{"compound": "single WSe2 sheet", "system": "one impact of a neutral 15 eV Ar atom, perpendicular impact, aimed 0.51 Å laterally from a surface Se at the very top and 1.48 Å from a W atom 1.7 Å beneath the top, 0 K slab", "method": "r²SCAN molecular dynamics", "remark": "not checked against measurements; one trajectory, not a mean", "final kinetic energy of the scattered Ar atom [eV]": 4.50, "energy ratio E_1/E_0 of the scattered Ar projectile [%]": 30.0, "off-normal exit angle of the reflected Ar projectile [degrees]": 33, "Ar scattering angle on reflection (0 = undeflected) [degrees]": 147}
{"compound": "adsorbate-free Mo(110)", "system": "one impact of a neutral 50 eV Ar atom, angle to normal: 75°, impact parameters: 1.83 Å and 1.43 Å (two top-layer Mo atoms), slab temperature: 0 K", "method": "r²SCAN molecular dynamics", "remark": "the error in the total energy is over a tenth of the energy lost; one trajectory, not a mean", "final kinetic energy of the scattered Ar atom [eV]": 48.46, "energy ratio E_1/E_0 of the scattered Ar projectile [%]": 96.9}